| crystal | symmetry | theory | bulk elastic modulus [GPa] |
|---|---|---|---|
| Ta2Co9Si | P-3m1 | r2SCAN | 233 |